Co2Ag2Ir3 [Cm], -0.8% biaxial strain in the (001) plane by PBEsol+DMFT → calculated bandgap energy 0.00 eV
Sr3MgFe2O9 [P-3m1], -1.5% biaxial strain in the (0001) plane by hybrid DFT (HSE06) → calculated bandgap energy 1.27 eV
monoclinic Au2HgSiS3Se [Cm, monoclinic] by evGW0@r²SCAN → calculated bandgap energy 1.39 eV
perovskite KZnF3, +1.2% biaxial strain in the (110) plane by HSE06@PBE → calculated bandgap energy 6.21 eV
AgIrCu2Al2 [Fmm2], on the lattice of RuIrCu2Al2 by DFT-PBEsol → calculated bandgap energy 0.00 eV
FeCo2Si [P4/mmm], on the lattice of FeCo2Ga by OFR2 → calculated bandgap energy 0.00 eV
tetragonal CaZnSiGeN4 [I-4, tetragonal], -1% biaxial strain in the (001) plane by GLLB-SC → calculated bandgap energy 3.96 eV
triclinic C7H8N2O2 [P-1, triclinic] by HSE06+D3(BJ) → calculated bandgap energy 3.50 eV
Hg3SSe2 [P3m1] by BLYP+D3 → calculated bandgap energy 0.00 eV
rhombohedral La2NiVO6 [R-3, rhombohedral], at 3 GPa by DFT-PBEsol → calculated bandgap energy 0.00 eV
ScIrFeB2 [I-4m2] by HISS → calculated bandgap energy 0.00 eV
tetragonal BaRhRuSn2 [P4/nmm, tetragonal] by HISS → calculated bandgap energy 0.00 eV
tetragonal PbZnO2 [P4mm, tetragonal], on the lattice of SnZnO2 by hybrid DFT (HSE06) → calculated bandgap energy 1.56 eV
trigonal VMo2O8 [P-3m1, trigonal] by rev-vdW-DF2 → calculated bandgap energy 0.00 eV
monoclinic AlSbSe [Cm, monoclinic] by TM → calculated bandgap energy 1.14 eV
monoclinic C5H4N2O2 [P21/m, monoclinic], -3% uniaxial strain along [010], other dimensions held by DD-RSH-CAM → calculated bandgap energy 6.45 eV